Calculated properties

| Compound | Case | Method | Remark | O 1s XPS binding energy shift (initial-state approximation) referenced to the mean of all O sites in the defect-free film [eV] | O 1s binding energy shift in the initial-state approximation, relative to the same atom without the defect [eV] |
|---|---|---|---|---|---|
| amorphous InGaZnO4 of low density (4.75 g/cm³) | O atom (bonded to 1 In, 1 Ga and 2 Zn; to 1 In, 1 Ga and 1 Zn without the defect; 3.55 Å from the defect) at interstitial H (charge -1; as H on metal; nearest metals In at 1.8 Å, Ga at 2.8 Å, In at 3.1 Å, In at 3.1 Å and Zn at 3.2 Å) | r²SCAN | not checked against measurements; a learned potential made the glass; usually not the lowest form at this charge; without the cell's charged background, about 0.2 eV higher per unit of positive charge; with the core hole its sign may differ | -0.38 | -0.04 |